{"formula": "ferroelectric orthorhombic ZrO₂", "case": "Ru substitutional on Zr", "xc": "HSE06", "distance from the Ru atom to its nearest neighbour, O (charge 0) [Å]": 1.91, "displacement of the Ru atom from the lattice site (charge 0) [Å]": 0.29, "distance from the Ru atom to its nearest neighbour, O (charge -1) [Å]": 2.00, "displacement of the Ru atom from the lattice site (charge -1) [Å]": 0.29, "distance from the Ru atom to its nearest neighbour, O (charge -2) [Å]": 2.08, "displacement of the Ru atom from the lattice site (charge -2) [Å]": 0.45}
{"formula": "ferroelectric orthorhombic HfO₂", "case": "interstitial Ru", "xc": "r2SCAN", "distance from the Ru atom to its nearest neighbour, O (charge +5) [Å]": 1.91, "distance from the Ru atom to its nearest neighbour, O (charge +4) [Å]": 1.91, "distance from the Ru atom to its nearest neighbour, O (charge +3) [Å]": 1.96, "distance from the Ru atom to its nearest neighbour, O (charge +2) [Å]": 2.03, "distance from the Ru atom to its nearest neighbour, O (charge 0) [Å]": 2.03, "distance from the Ru atom to its nearest neighbour, O (charge -2) [Å]": 2.01}
{"formula": "rutile (TiO₂)", "case": "Ru substitutional on Ti", "xc": "DD-RSH-CAM", "distance from the Ru atom to its nearest neighbour, O (charge +3) [Å]": 1.83, "displacement of the Ru atom from the lattice site (charge +3) [Å]": 0.11, "distance from the Ru atom to its nearest neighbour, O (charge +2) [Å]": 1.83, "displacement of the Ru atom from the lattice site (charge +2) [Å]": 0.08, "distance from the Ru atom to its nearest neighbour, O (charge +1) [Å]": 1.92, "displacement of the Ru atom from the lattice site (charge +1) [Å]": 0.00}